Simulation summary

- ScIn2AlN4 (P2/m): r2SCAN bulk modulus K 209 GPa
- Ag2CoAl3 (P4/mmm): PET-OMat-S (machine-learned potential) bulk modulus K 102 GPa
- HfZr2Al (I4/mmm): PET-MAD-S 1.6 (machine-learned potential) bulk modulus K 94 GPa
- Cu3TiS2Te2 (Cmm2): PBEsol bulk modulus K 36 GPa
- InAlBSb3 (Cm): PBEsol bulk modulus K 60 GPa
- TiNbGa2As2 (P4mm): PBEsol bulk modulus K 130 GPa
- Y2Ir2In (Immm): PET-OMat-S (machine-learned potential) bulk modulus K 111 GPa
- ordered AlAs0.25P0.75 (P3m1): LDA bulk modulus K 85 GPa
- MgYCuP2 (P3m1): PET-MAD-S 1.6 (machine-learned potential) bulk modulus K 75 GPa
- SrCaHf3O8 (Cm): PBEsol bulk modulus K 119 GPa
- Ba4BiAsO8 (Cmmm): SevenNet-0+D3(BJ) (machine-learned potential) bulk modulus K 92 GPa
- P2Se3 (P-3m1): MACE-MPA-0+D3(BJ) (machine-learned potential) bulk modulus K 46 GPa
- NaBaCaAgBr6 (R3): PET-OMat-S (machine-learned potential) bulk modulus K 20 GPa
- Li2MgGa (Fm-3m): HSE12s bulk modulus K 34 GPa
- ordered HfGa0.5Al1.5 (R-3m): PBEsol bulk modulus K 125 GPa
- MoCu (P4/mmm): r2SCAN bulk modulus K 214 GPa
- W7Ir (C2/m): PBEsol bulk modulus K 326 GPa
- Be2C3 (Pnnm): MACE-MPA-0+D3(BJ) (machine-learned potential) (remark: doubtful: it relaxed to a cell whose proportions differ from the given one's by over 8%) bulk modulus K 164 GPa
- MgGeSbAsO8 (Cm): PBEsol bulk modulus K 72 GPa
- ordered SnS0.25Te0.75 (R-3m): LDA bulk modulus K 53 GPa
- PtAuAl2 (Fm-3m): PET-OMAD-S (machine-learned potential) bulk modulus K 158 GPa
- Hg3S2Te (Imm2): Stillinger-Weber (force field) bulk modulus K 57 GPa
- La2AuZnSi2 (P-6m2): PBEsol bulk modulus K 89 GPa
- Ca2Zn3O5 (R3m): MACE-MPA-0 (machine-learned potential) bulk modulus K 94 GPa
- GaAlWO6 (P-31c): MACE-MPA-0 (machine-learned potential) bulk modulus K 184 GPa
- VS (P-6m2): r2SCAN bulk modulus K 177 GPa
- La3CuAl3Ge2 (P-62m): PET-MAD-S 1.6 (machine-learned potential) bulk modulus K 67 GPa
- PtV2Si2 (P4/mbm): MACE-MPA-0 (machine-learned potential) bulk modulus K 166 GPa
- La2Pt2SbAs (C2/m): MACE-MPA-0 (machine-learned potential) bulk modulus K 88 GPa
- In2H2O2SeS (Pm): PBEsol bulk modulus K 46 GPa
- Cd5HgSSe5 (R3): PET-MAD-S 1.6 (machine-learned potential) bulk modulus K 49 GPa
- ZrTiGe2Si2 (C2/m): PET-OMAD-S (machine-learned potential) bulk modulus K 115 GPa